At the r2SCAN + SOC level, positive charge carriers (holes) in FO3ScSr2 (P4/nmm) shows a thermoelectric power at 600 K and a carrier density of 1e+18 cm⁻³ of 696 μV/K, a thermoelectric power at 600 K and a carrier density of 1e+19 cm⁻³ of 498 μV/K, a thermoelectric power at 600 K and a carrier density of 1e+20 cm⁻³ of 301 μV/K and a thermoelectric power at 600 K and a carrier density of 1e+21 cm⁻³ of 128 μV/K.